Simulation summary

A neutral Te vacancy in SbTeBr [C2/m] (36-atom cell, from the pure elements) was studied in r2SCAN+D3(BJ), where its formation energy equals 1.31 eV.
A neutral yttrium-on-iridium antisite defect in Ir2RuY4 [R-3m, #166] (28-atom supercell, elemental reference states) was studied in SOGGA11 (remark: doubtful: it includes the strain energy of another functional's geometry), where its formation energy equals 4.20 eV.